Computed values

At the r2SCAN level, Ca₃CsO (#99) shows a mean atomic volume of 44.9 A^3/atom.
According to r2SCAN, Ag3AuRu2(SO4)6 (C2/m) has a mean atomic volume of 13.0 A^3/atom.
At the r2SCAN+rVV10 level, Cl₄Ge₇Se₁₂ (#81) shows a mean atomic volume of 27.4 A^3/atom.
According to r2SCAN, BNi₈Zn₈ (#139) has a mean atomic volume of 11.5 A^3/atom.
According to r2SCAN+rVV10, Ti2Ru4SnGe (I41/amd) has a mean atomic volume of 14.4 A^3/atom.
At the r2SCAN+rVV10 level, BaFGeIn (#129) shows a mean atomic volume of 23.7 A^3/atom.
At the PBEsol level, C₆Nb₉Sn₄ (#166) shows a mean atomic volume of 14.4 A^3/atom.
According to r2SCAN, Au₃Ir₁₀Ni₅ (#164) has a mean atomic volume of 13.9 A^3/atom.